Simulation summary

formula & symmetry & case & functional & result \\
\hline
HfS$_{2}$ (hafnium disulfide) & Fd$\bar{3}$m, No. 227 & (111) surface, terminated by half a layer of Hf, with 4 S beneath & DFT (r2SCAN) & outward relaxation of surface Hf atoms relative to the slab center -0.38 Å \\
K$_{2}$LiInAs$_{2}$ (potassium lithium indium arsenide) & Cmce, No. 64 & hydrogen in an interstitial position (H$_{\mathrm{i}}$) & r2SCAN+rVV10 with HSE06 band edges & transition level (+1/-1) above E$_{v}$ 1.05 eV; transition level (+1/-1) below E$_{c}$ 0.36 eV \\